* a-TiO₂ (4.1 OH/nm²), reaction O-[C4H12NSi]* + Ru(EtCp)2 → O-Ru(EtCp)* + [C4H12NSi]EtCp* (Ru(EtCp)2 = bis(ethylcyclopentadienyl)ruthenium) at a full inhibitor layer of bis(dimethylamino)dimethylsilane (bound by SiMe2(NMe2)2 + H* → SiC4H12N* + C2H7N; 2.0 per nm²), supercell area of 1.46 nm²: HSE06-D3(BJ)//r2SCAN+rVV10 (remark: not checked against measurements; one patch of a glass that a learned potential made) transition-state level, with the zero of energy at the separated reactants 2.75 eV, activation energy Ea referenced to the adsorbed state 3.65 eV, energy of the adsorbed products relative to the separated reactants 1.91 eV
* interstitial O in the subsurface of Al-terminated Al₃Ta(110), adsorbate density 10.0 O nm⁻² (7/cell), lowest-energy position of the weakest-bound atom for depths from 2.15 to 5 Å, remaining adsorbates on the surface: BEEF-vdW on rescaled rev-vdW-DF2 geometries (remark: the same calculation in rev-vdW-DF2 missed its lab check on pure metals; reference state: metastable, as a structure with one of the layer's atoms under the surface lies lower) ΔE relative to on-surface O 1.99 eV
* wurtzite gallium mononitride [P6₃mc], pair made of B replacing Ga and a native N interstitial, ground-state configuration in each charge state: DFT-HSE06 (remark: not checked against measurements) relaxation volume of the defect with charge -1, electron chemical potential at the VBM -1.2 Å³, V_rel (q = -1, EF = CBM) -7.3 Å³, change in formation energy per unit tensile biaxial strain in the (001) plane for charge state -1 with the Fermi level at the valence band maximum -44 meV/%, minimum ∂E_form/∂ε over orientations, uniaxial tension along [100] with lateral relaxation, charge state -1, Fermi level at Ev -75 meV/%, strain coefficient of the formation energy (tension positive) for uniaxial loading along [100] with free lateral relaxation, most positive over orientations, charge -1, Fermi level at EV 106 meV/%
* hydroxylated α-Al2O3(0001), with 15.3 bridging OH per nm², band of the O-H stretch of weakly hydrogen-bonded OH bonded to two Al (3 modes per cell) at the reacting site after the step O-H* + HfCl4 → O-HfCl3* + HCl, 1.4 nm² cell: r2SCAN+rVV10 (remark: the product may have lower forms) mean bond length ⟨r⟩ of the stretching bonds 0.964 angstrom, Cartesian interatomic force constant along the bond 47.5 eV/Å², H···Cl hydrogen bond distance 2.30 angstrom